HSE06 gives Ba2Cu2ZnO2Se2 (I4/mmm) a formation energy of -1.54 eV atom⁻¹. SG4 predicts that RbSnAlF6 (P1) (remark: doubtful: it includes the strain energy of another functional's geometry) has a formation energy of -2.90 eV atom⁻¹.